r2SCAN gives monoclinic Ta8Nb2Pd [C2/m] a total DOS at the Fermi energy calculated with SOC of 0.86 per eV per atom.
r2SCAN predicts that triclinic Pt2Cu2Au3 [P-1] has a shear elastic modulus of 34.0 GPa, a Young's modulus of 96.1 GPa, a Poisson's ratio of 0.41, a crystal density of 17.2 g/cm^3, a modulus of hydrostatic compression of 180 GPa and a universal elastic anisotropy index of 1.2.
r2SCAN predicts that Pt7GaGe2Bi2 [I4/mmm] has a position of the reflectivity dip of 630 nm and a reflectance at the dip of 56 %.
r2SCAN gives Ba4Sc3O10 [I4/mmm] a B_0 of 111 GPa.